Q: What does harmonic transition-state theory on rev-vdW-DF2 give for Al(CH3)F(a) → Al(CH3)(a) + F(a) on the Ru(0001) facet (remark: this method missed its lab check on barriers)?
A: The log10(kf/s⁻¹) at 200 °C is 2.1, the log10(kf/s⁻¹) at 300 °C is 4.1, the log10(kf/s⁻¹) at 400 °C is 5.5 and the log10(k_rev/s⁻¹) at 300 °C, per site at unit coverages is 11.6.